Calculated properties

[LDA] trigonal Fe3SSe2 (space group P-3m1, No. 164) (remark: doubtful: it includes the strain energy of another functional's geometry): formation energy = -0.2 eV/atom
[r²SCAN] orthorhombic Co2Ni3Si10 (space group Immm, No. 71): formation energy = -0.4 eV/atom
[PBE+U] rhombohedral Ca3NiRhO6 (space group R-3c, No. 167): formation energy = -2.4 eV/atom
[LDA] hexagonal NiPdGe (space group P-62m, No. 189) (remark: doubtful: it includes the strain energy of another functional's geometry): formation energy = -0.4 eV/atom
[LDA] monoclinic Pt3Pd4NiSi8 (space group Pm, No. 6): formation energy = -0.7 eV/atom
[PBE+U] triclinic Mn8CoNiO10 (space group P1, No. 1): formation energy = -1.8 eV/atom
[MACE-MPA-0 (machine-learned potential)] Cu2CrSnS4 (space group I-42m) (remark: doubtful: it relaxed to a cell whose proportions differ from the given one's by over 8%): formation energy = -0.3 eV/atom
[SevenNet-l3i5 (machine-learned potential)] trigonal InAlN2 (space group P3m1, No. 156): formation energy = -0.6 eV/atom